First-principles data

| crystal | space group | method | remark | formation energy referenced to the I-42m phases of Cu<sub>3</sub>SbSe<sub>4</sub> and Au<sub>3</sub>SbSe<sub>4</sub> [meV per atom] |
|---|---|---|---|---|
| Cu<sub>2</sub>AuSbSe<sub>4</sub> | I-42m, #121 | PET-OMat-S (machine-learned potential) | doubtful: the cell and its end members may not have kept one structure | 3.751 |